First-principles data

formula & functional & remark & 0 K thermochemical threshold energy [eV] \\
\hline
gas-phase dissociative ionization e⁻ + InMe2Ph → InMe2⁺ + Ph + 2 e⁻ & r2SCAN-D4//ωB97X-D3(BJ) & not checked against measurements & 8.76 \\
gas-phase dissociative ionization e⁻ + BBr3(PMe3) → BBr3 + PMe3⁺ + 2 e⁻ & PBE0-D3(BJ)//ωB97X-D3(BJ) & not checked against measurements & 9.25 \\
gas-phase ion-pair formation e⁻ + Mg(OH)(OiPr) → Mg(OiPr)⁺ (rearranged) + OH⁻ + e⁻ & CCSD(T)//ωB97X-D3(BJ) & not checked against measurements & 10.04 \\
formation of the SeOF⁺/O⁻ ion pair in electron collisions with free SeO2F molecules & CCSD(T)//ωB97X-D3(BJ) & not checked against measurements & 10.84 \\